DFT results

Pd3S8 (space group R-3), P substituting for S (4-fold site), 1 in 24 by GAM (remark: doubtful: it includes the strain energy of another functional's geometry) → substitution energy -0.13 eV